Compound	System	Method	Remark	Result
amorphous TiO2 surface bearing 4.1 OH groups per nm²	HfCl4 adsorbed on a full inhibitor layer of butanethiol (bound by BuSH + OH* → C4H9S* + H2O; 2.7 per nm²), cell footprint 1.46 nm²	r2SCAN+rVV10	one patch of a glass that a learned potential made	shortest distance from the molecule's Cl to the surface's Ti 2.58 Å; shortest distance from the molecule's Hf to an inhibitor's S 2.67 Å; shortest distance from the molecule's Hf to the surface's O 2.18 Å; height of the precursor's Hf above the undisturbed layer's top heavy atom -2.8 Å; net Bader charge of the adsorbed molecule -0.11 e
TiN (100), bare	MoOCl4 adsorbed on a full inhibitor layer of acetic acid (bound by AcOH → C2H3O2* + ½ H2; 5.6 per nm²), less one molecule per cell,, cell footprint 1.78 nm²	r2SCAN+rVV10	-	shortest distance from the molecule's Cl to the surface's Ti 2.47 Å; shortest distance from the molecule's O to the surface's Ti 1.86 Å; height of the precursor's Mo above the undisturbed layer's top heavy atom -0.4 Å; net Bader charge of the adsorbed molecule -1.31 e
bare C54 TiSi2(001) surface	MoCl5 adsorbed on a full inhibitor layer of butanethiol (bound by BuSH → C4H9S* + H*; 5.1 per nm²), less one molecule per cell,, cell footprint 1.57 nm²	r2SCAN+rVV10	the slab has a lower form	shortest distance from the molecule's Cl to the surface's Ti 2.47 Å; height of the precursor's Mo above the undisturbed layer's top heavy atom -2.4 Å; net Bader charge of the adsorbed molecule -1.27 e